Relaxed structures from a DFT study of As on P's site at the In core of the 30° Shockley partial in InP (F-43m)

They can include metastable forms and reference structures, such as a clean host or a free molecule. Learned potentials proposed many of the starting structures, and made any amorphous part.

The defect in the dipole's cell (AsIn288P287), relaxed in r2SCAN:
576
Lattice="22.3452 -20.4671 0.9988 21.172 20.4671 -0.9253 0 0 16.707" pbc="T T T"
P 13.004 9.792 -0.405
In 27.55 7.217 -0.256
P 27.517 9.774 -0.256
In 15.433 10.634 -0.274
In 29.911 10.641 -0.34
P 17.884 6.373 -0.227
P 25.144 6.371 -0.196
In 20.315 7.165 -0.191
As 20.284 9.783 -0.207
In 22.757 10.649 -0.203
P 15.465 13.195 -0.248
P 22.71 13.201 -0.162
In 17.889 14.044 -0.171
In 25.114 14.046 -0.197
In 25.218 3.815 -0.136
P 17.965 16.602 -0.077
P 25.135 16.599 -0.113
In 20.389 17.47 -0.055
In 15.856 0.436 0.034
In 22.94 0.41 0.023
P 13.519 -0.483 0.14
In 27.997 -2.98 0.235
In 13.547 -3.038 0.294
P 30.529 -7.227 0.392
P 32.976 -3.74 0.369
In 11.178 -6.57 0.486
In 32.949 -6.319 0.484
P 11.226 -4.054 0.496
P 8.738 -7.284 0.621
In 6.351 -3 0.74
In 35.416 -2.926 0.85
P 6.396 -0.438 0.875
In 4.061 0.47 0.996
P 42.965 -0.439 1.102
In 40.569 0.426 1.168
P 4.408 3.005 1.247
P 35.62 -0.394 1.28
In 6.859 3.835 1.306
P 6.921 6.391 1.422
In 35.926 3.886 1.519
P 9.976 -0.639 1.633
P 35.969 6.437 1.559
In 9.359 7.208 1.617
P 11.891 2.922 1.719
P 33.521 3.127 1.69
In 31.146 7.285 1.703
P 31.132 9.832 1.732
In 11.793 10.675 1.664
In 14.302 3.827 1.844
P 14.243 6.384 1.764
P 28.763 6.385 1.827
P 16.637 9.787 1.833
In 26.325 10.626 1.845
In 28.826 3.824 1.888
P 21.531 6.36 1.913
In 16.669 7.228 1.853
In 23.939 7.22 1.893
P 23.92 9.778 1.893
In 19.045 10.654 1.93
P 19.087 13.208 1.929
P 26.308 13.183 1.876
In 21.508 14.046 1.938
P 31.263 -0.454 1.978
P 19.182 2.972 1.953
P 26.427 2.968 1.957
In 21.6 3.808 1.974
P 21.567 16.604 2.031
In 23.977 17.47 2.002
P 24.175 -0.444 2.109
In 12.244 0.411 2.143
In 19.345 0.423 2.134
In 26.576 0.413 2.071
P 16.944 -0.429 2.185
P 19.531 -17.482 2.299
In 21.936 -16.618 2.251
P 22.006 -14.06 2.336
In 24.421 -13.21 2.342
In 21.995 -6.393 2.34
P 21.928 -3.838 2.263
In 17.101 -2.982 2.3
In 24.342 -2.995 2.27
In 33.508 0.66 2.333
In 17.2 -13.193 2.398
P 24.445 -10.651 2.372
P 17.202 -10.638 2.427
In 19.61 -9.794 2.376
In 26.865 -9.806 2.417
P 19.583 -7.238 2.359
P 26.856 -7.248 2.385
In 14.752 -6.405 2.449
P 14.707 -3.848 2.409
P 29.232 -3.839 2.356
In 31.652 -2.951 2.393
In 29.278 -6.395 2.46
In 9.964 -3.104 2.479
P 31.726 -10.684 2.562
In 12.376 -9.821 2.568
P 12.357 -7.27 2.611
P 34.163 -7.217 2.6
In 7.535 -6.436 2.718
In 36.597 -6.397 2.829
P 7.56 -3.884 2.778
In 7.827 0.432 2.805
P 36.659 -3.838 2.92
In 39.105 -3.006 3.018
P 2.976 -0.437 3.103
P 39.371 -0.457 3.238
In 0.587 0.437 3.163
In 36.98 0.375 3.35
P 8.136 2.931 3.378
P 37.099 2.959 3.572
In 10.592 3.727 3.746
P 10.583 6.311 3.729
In 34.774 7.267 3.665
In 32.379 3.985 3.806
P 32.345 6.514 3.795
In 13 7.215 3.834
P 12.996 9.788 3.775
In 29.932 10.657 3.834
In 27.558 7.234 3.918
P 27.533 9.791 3.924
In 15.418 10.639 3.909
P 15.453 13.203 3.931
P 15.525 2.971 3.97
P 30.035 2.966 3.963
In 17.954 3.816 4.026
In 25.219 3.82 4.038
P 17.887 6.374 3.952
P 25.153 6.377 3.979
In 20.307 7.221 3.987
P 20.288 9.78 3.986
In 22.702 10.634 3.975
P 22.716 13.194 4.015
In 17.875 14.054 4.018
In 25.126 14.051 3.979
In 30.122 0.387 4.106
P 22.818 2.963 4.068
P 17.942 16.609 4.117
P 25.192 16.614 4.062
In 20.365 17.467 4.128
P 27.732 -0.453 4.197
P 20.581 -0.439 4.207
In 15.659 0.426 4.236
In 22.977 0.412 4.19
P 23.132 -17.473 4.338
In 25.551 -16.611 4.343
In 20.72 -2.991 4.347
In 18.317 -16.628 4.396
P 25.629 -14.054 4.435
In 20.796 -13.209 4.43
P 23.207 -7.243 4.436
In 18.378 -6.395 4.45
P 18.317 -3.841 4.381
P 25.564 -3.848 4.378
In 27.983 -2.995 4.419
P 13.22 -0.435 4.369
P 18.389 -14.065 4.474
In 28.053 -13.208 4.502
P 20.812 -10.649 4.463
P 28.09 -10.646 4.517
In 16.002 -9.8 4.527
In 23.226 -9.801 4.457
P 15.975 -7.248 4.52
In 25.627 -6.403 4.462
P 32.99 -3.728 4.542
In 13.476 -2.986 4.476
P 13.603 -10.656 4.623
In 30.518 -9.795 4.63
P 30.533 -7.222 4.568
In 11.116 -6.36 4.673
In 32.952 -6.311 4.659
P 11.059 -3.768 4.69
P 8.734 -7.256 4.798
In 6.435 -2.998 4.908
In 35.457 -2.968 5.02
P 6.74 -0.439 4.998
In 4.295 0.429 5.138
In 33.595 0.653 5.131
P 42.883 -0.441 5.293
In 40.493 0.429 5.372
P 4.446 2.983 5.413
P 35.842 -0.47 5.484
In 6.884 3.818 5.464
P 6.933 6.38 5.585
In 35.953 3.895 5.677
P 35.978 6.444 5.741
In 9.363 7.208 5.786
In 11.789 10.677 5.842
P 11.841 2.888 5.926
P 33.565 3.104 5.862
P 14.229 6.361 5.945
In 31.14 7.296 5.902
P 31.131 9.84 5.915
In 14.273 3.797 6.033
In 28.815 3.829 6.03
P 28.758 6.389 6
In 16.657 7.219 6.027
P 16.647 9.779 5.998
In 26.312 10.619 6.016
P 19.19 2.975 6.127
P 26.419 2.968 6.131
In 21.603 3.819 6.144
P 21.527 6.374 6.079
In 23.939 7.219 6.066
P 23.904 9.776 6.059
In 19.07 10.628 6.064
P 19.093 13.187 6.093
P 26.299 13.174 6.059
In 21.508 14.045 6.108
P 31.471 -0.382 6.181
P 21.574 16.603 6.194
In 23.984 17.478 6.159
P 16.967 -0.436 6.281
P 24.149 -0.449 6.303
In 19.363 0.425 6.268
In 26.539 0.414 6.272
In 21.922 -16.615 6.43
P 21.925 -3.84 6.449
P 19.513 -17.479 6.476
P 22 -14.057 6.514
In 24.414 -13.199 6.52
P 24.445 -10.642 6.548
P 19.581 -7.237 6.543
In 21.993 -6.395 6.521
P 14.709 -3.857 6.535
P 29.259 -3.815 6.529
In 17.101 -2.989 6.455
In 24.338 -2.998 6.453
In 17.207 -13.189 6.575
P 17.204 -10.635 6.612
In 19.611 -9.793 6.557
In 26.867 -9.797 6.597
P 26.866 -7.237 6.561
In 14.758 -6.412 6.606
In 29.29 -6.378 6.636
In 31.682 -2.906 6.569
In 12.103 0.403 6.564
P 31.724 -10.685 6.737
In 12.378 -9.826 6.704
P 12.361 -7.276 6.699
P 34.159 -7.216 6.777
In 7.527 -6.452 6.906
In 9.927 -3.102 6.918
In 36.592 -6.399 7.019
P 7.528 -3.904 6.999
P 36.645 -3.842 7.128
In 39.083 -2.987 7.21
P 3.007 -0.427 7.191
In 7.682 0.448 7.232
In 0.611 0.437 7.279
P 39.311 -0.437 7.463
In 36.918 0.455 7.606
P 8.091 2.967 7.581
P 9.932 -0.628 7.743
P 37.099 3.01 7.762
In 34.762 7.28 7.841
In 10.561 3.746 7.942
P 10.575 6.325 7.907
P 13.003 9.792 7.948
In 32.366 3.902 7.953
P 32.354 6.456 7.961
In 12.996 7.22 8.011
In 29.909 10.641 8.013
P 15.555 2.976 8.142
P 30 3 8.129
P 17.895 6.389 8.126
In 27.55 7.216 8.098
P 20.287 9.781 8.147
P 27.515 9.773 8.097
In 15.432 10.633 8.079
P 15.465 13.194 8.105
In 30.178 0.452 8.211
P 22.812 2.965 8.244
In 17.968 3.837 8.197
In 25.219 3.816 8.218
P 25.143 6.372 8.158
In 20.315 7.225 8.162
In 22.7 10.628 8.151
P 22.699 13.185 8.192
In 17.889 14.046 8.183
In 25.105 14.035 8.156
P 25.131 16.591 8.241
P 27.785 -0.436 8.343
P 17.964 16.603 8.277
In 20.388 17.471 8.299
P 20.534 -0.433 8.393
In 15.859 0.443 8.387
In 22.94 0.412 8.377
P 23.139 -17.474 8.503
In 25.561 -16.614 8.5
In 20.702 -2.985 8.524
P 13.522 -0.48 8.493
In 18.33 -16.618 8.583
P 25.631 -14.057 8.6
In 20.8 -13.205 8.611
P 20.819 -10.647 8.641
In 23.231 -9.798 8.636
P 23.216 -7.241 8.612
In 18.363 -6.39 8.629
In 25.634 -6.396 8.638
P 18.294 -3.833 8.56
P 25.578 -3.84 8.552
In 13.549 -3.035 8.648
In 27.997 -2.98 8.588
P 18.393 -14.058 8.654
In 28.059 -13.221 8.668
P 28.089 -10.656 8.691
In 15.987 -9.795 8.705
P 15.956 -7.238 8.701
P 30.528 -7.227 8.745
P 32.974 -3.74 8.722
P 13.577 -10.629 8.801
In 30.513 -9.8 8.805
In 11.177 -6.569 8.839
In 32.947 -6.319 8.837
P 11.227 -4.052 8.849
P 8.738 -7.283 8.975
In 6.347 -3.006 9.094
In 35.414 -2.925 9.203
P 6.395 -0.442 9.228
In 4.061 0.47 9.349
P 42.964 -0.438 9.455
In 40.57 0.428 9.522
P 35.619 -0.393 9.634
P 4.408 3.004 9.601
In 6.859 3.835 9.66
P 6.921 6.391 9.775
In 35.926 3.887 9.873
P 35.969 6.438 9.913
P 9.977 -0.638 9.986
P 33.521 3.127 10.044
In 9.359 7.208 9.971
In 11.789 10.676 10.016
P 11.892 2.922 10.072
P 14.244 6.385 10.117
In 31.147 7.285 10.056
P 31.134 9.832 10.083
In 14.303 3.828 10.197
In 28.827 3.823 10.241
P 28.763 6.384 10.18
In 16.669 7.231 10.204
In 23.937 7.222 10.247
P 16.651 9.788 10.177
P 23.905 9.779 10.237
In 19.073 10.635 10.226
In 26.313 10.625 10.192
P 26.306 13.182 10.23
P 31.263 -0.453 10.332
P 19.183 2.975 10.306
P 26.428 2.967 10.31
In 21.597 3.82 10.321
P 21.525 6.375 10.257
P 19.09 13.193 10.273
In 21.505 14.045 10.289
In 26.576 0.413 10.424
P 21.567 16.603 10.383
In 23.977 17.469 10.355
P 16.945 -0.427 10.538
P 24.176 -0.446 10.46
In 12.245 0.411 10.497
In 19.346 0.426 10.487
In 21.937 -16.618 10.605
P 21.928 -3.838 10.616
In 24.343 -2.996 10.623
P 19.531 -17.48 10.653
P 22.006 -14.06 10.69
In 24.421 -13.21 10.696
P 24.444 -10.651 10.726
In 19.61 -9.794 10.73
P 19.583 -7.238 10.712
P 26.856 -7.248 10.739
In 21.995 -6.393 10.693
P 29.232 -3.839 10.71
In 17.102 -2.981 10.653
In 31.652 -2.95 10.747
In 33.508 0.661 10.687
In 17.2 -13.193 10.752
P 17.202 -10.638 10.781
In 26.864 -9.807 10.771
In 14.753 -6.405 10.802
In 29.278 -6.395 10.814
P 14.708 -3.847 10.762
In 9.963 -3.103 10.832
P 31.723 -10.684 10.914
In 12.377 -9.82 10.92
P 12.358 -7.27 10.963
P 34.161 -7.216 10.953
In 7.533 -6.436 11.071
P 7.56 -3.884 11.131
In 36.596 -6.395 11.18
In 7.826 0.431 11.158
P 36.657 -3.837 11.272
In 39.103 -3.002 11.369
P 2.976 -0.438 11.457
In 0.588 0.437 11.516
P 39.371 -0.454 11.59
In 36.979 0.376 11.704
P 8.135 2.931 11.732
P 37.098 2.96 11.926
In 34.774 7.268 12.019
In 10.592 3.726 12.099
P 10.583 6.31 12.082
P 32.344 6.514 12.149
P 12.996 9.788 12.123
In 32.379 3.985 12.16
In 12.999 7.214 12.187
In 15.418 10.64 12.249
In 29.931 10.657 12.183
P 15.525 2.971 12.323
P 30.035 2.967 12.317
P 17.887 6.374 12.304
P 25.152 6.377 12.331
In 20.306 7.221 12.34
In 27.558 7.234 12.269
P 20.288 9.78 12.307
P 27.533 9.791 12.267
In 22.702 10.634 12.328
P 15.453 13.203 12.281
In 25.126 14.051 12.333
P 22.818 2.962 12.412
In 17.954 3.816 12.38
In 25.219 3.82 12.39
P 22.716 13.194 12.366
In 17.876 14.055 12.357
P 25.192 16.614 12.415
In 22.977 0.412 12.54
In 30.122 0.387 12.46
P 17.942 16.609 12.464
In 20.365 17.467 12.48
P 27.732 -0.453 12.551
P 20.581 -0.44 12.56
In 15.66 0.426 12.589
P 23.132 -17.473 12.691
In 25.551 -16.611 12.696
P 18.318 -3.841 12.733
P 25.564 -3.848 12.731
In 20.72 -2.991 12.699
P 13.22 -0.435 12.722
In 18.317 -16.628 12.75
P 18.389 -14.065 12.828
P 25.629 -14.054 12.789
In 20.796 -13.209 12.784
P 20.812 -10.649 12.817
In 23.226 -9.801 12.811
P 23.207 -7.243 12.79
In 18.378 -6.396 12.803
In 25.627 -6.403 12.816
In 13.476 -2.987 12.83
In 27.983 -2.995 12.773
In 28.053 -13.207 12.855
P 28.09 -10.646 12.871
In 16.002 -9.8 12.88
P 15.975 -7.248 12.873
P 30.533 -7.222 12.922
P 32.99 -3.728 12.896
P 13.603 -10.656 12.976
In 30.518 -9.795 12.984
In 11.115 -6.36 13.025
In 32.952 -6.311 13.013
P 11.059 -3.768 13.043
P 8.734 -7.256 13.15
In 6.435 -2.998 13.262
In 35.457 -2.968 13.374
P 6.741 -0.438 13.352
In 4.295 0.429 13.491
In 33.595 0.653 13.485
P 42.884 -0.441 13.646
In 40.493 0.429 13.725
P 35.842 -0.47 13.837
P 4.446 2.984 13.767
In 6.884 3.819 13.817
P 6.933 6.381 13.938
In 35.952 3.895 14.031
P 35.978 6.444 14.095
In 9.364 7.208 14.14
P 33.565 3.104 14.216
In 11.793 10.676 14.194
P 11.839 2.887 14.279
P 14.228 6.36 14.298
In 31.14 7.296 14.255
P 16.631 9.778 14.342
P 31.129 9.84 14.266
In 14.271 3.795 14.386
In 28.814 3.83 14.384
P 21.533 6.36 14.422
P 28.757 6.39 14.353
In 16.657 7.216 14.378
In 23.941 7.218 14.42
P 23.919 9.775 14.403
In 19.041 10.647 14.359
In 26.324 10.62 14.363
P 19.089 13.201 14.437
P 26.302 13.175 14.412
P 31.47 -0.382 14.535
P 19.19 2.972 14.48
P 26.418 2.968 14.484
In 21.606 3.808 14.491
In 21.51 14.045 14.459
P 21.574 16.604 14.547
In 23.984 17.479 14.512
P 16.967 -0.439 14.634
In 19.362 0.422 14.621
In 26.538 0.414 14.625
P 24.148 -0.449 14.655
P 19.513 -17.479 14.83
In 21.922 -16.615 14.784
P 21.925 -3.84 14.803
In 17.101 -2.99 14.808
In 24.338 -2.998 14.806
P 22 -14.057 14.867
In 17.207 -13.189 14.929
In 24.414 -13.199 14.874
P 24.446 -10.642 14.902
In 19.611 -9.793 14.911
P 19.581 -7.237 14.897
P 26.866 -7.236 14.915
In 21.993 -6.395 14.875
P 14.709 -3.858 14.889
P 29.259 -3.815 14.883
In 31.682 -2.906 14.923
In 12.101 0.402 14.918
P 17.203 -10.635 14.966
In 26.868 -9.797 14.951
In 14.758 -6.413 14.959
In 29.29 -6.378 14.99
P 31.727 -10.685 15.089
In 12.376 -9.826 15.057
P 12.36 -7.277 15.052
P 34.16 -7.217 15.13
In 7.529 -6.451 15.259
In 9.927 -3.103 15.271
In 36.594 -6.4 15.37
P 7.528 -3.903 15.353
P 36.646 -3.843 15.481
P 3.007 -0.425 15.544
In 39.085 -2.991 15.561
In 0.611 0.438 15.632
In 7.683 0.45 15.585
P 39.312 -0.439 15.816
P 8.091 2.969 15.934
In 36.919 0.454 15.959
P 9.932 -0.629 16.097
P 37.1 3.009 16.115
In 34.761 7.28 16.195
In 10.561 3.747 16.296
In 32.365 3.902 16.307
P 10.575 6.325 16.261
P 32.353 6.457 16.315
In 12.996 7.219 16.364
P 15.548 2.968 16.496
P 29.999 3 16.482
In 30.178 0.452 16.564
P 22.812 2.962 16.598
In 17.961 3.824 16.551
P 20.534 -0.435 16.747
P 27.784 -0.436 16.697
P 23.139 -17.474 16.856
In 18.33 -16.618 16.937
In 25.561 -16.613 16.854
P 18.294 -3.834 16.913
P 25.577 -3.839 16.906
In 20.701 -2.986 16.877
P 18.393 -14.058 17.007
P 25.632 -14.056 16.954
In 20.799 -13.205 16.964
In 28.06 -13.22 17.022
P 28.091 -10.656 17.045
P 20.819 -10.647 16.994
In 23.231 -9.798 16.99
P 23.215 -7.241 16.966
In 18.363 -6.391 16.982
In 25.634 -6.395 16.991
In 15.985 -9.795 17.059
P 15.955 -7.238 17.054
P 13.575 -10.629 17.154
In 30.516 -9.8 17.158
